DFT results

[RPBE] near-interface Si dangling bond with three Si back-bonds at HfO2/Si(001), 0.6 Å into the Si from interface 1, the upper (001) face of Si against HfO2, total charge 0, reaction: among the atoms of Si• + HF, a step that breaks Si-Si, Hf-F and O-H and forms Si-F, Si-H and O-Hf (remark: one path at one site in one model; an end point may not be fully relaxed; not checked against measurements): initial-state energy on the reaction path, measured from the bare neutral dangling bond and isolated HF = -0.21 eV, reaction energy at infinite separation of reactants and products = 0.95 eV
[r²SCAN] SiO2 on pseudomorphic Si0.75Ge0.25(001) with the in-plane lattice constant of Si, Si dangling bond (backed by two Si and one Ge, a model of the Pb1 centre) near the interface, 1.0 Å into the Si0.75Ge0.25 from interface 1, total charge 0, reaction: Si• + HF → Si-F + H (remark: one path at one site in one model; an end point may not be fully relaxed; the path dips below its start; not checked against measurements): initial-state energy on the reaction path, measured from the bare neutral dangling bond and isolated HF = -0.24 eV
[HISS] Si dangling bond (three C back bonds) near the interface of SiO2 with the polar faces of 4H-SiC, 0.8 Å into the 4H-SiC from interface 1, the Si face, (0001), of 4H-SiC against SiO2, total charge 0, reaction: Si• + HF → Si-F + H (remark: one path at one site in one model; the released atom ends up bonded, not free; not checked against measurements): initial-state energy on the reaction path, measured from the bare neutral dangling bond and isolated HF = -0.29 eV, energy of the final state with respect to the neutral dangling bond plus free HF = -2.19 eV, reaction energy at infinite separation of reactants and products = -0.07 eV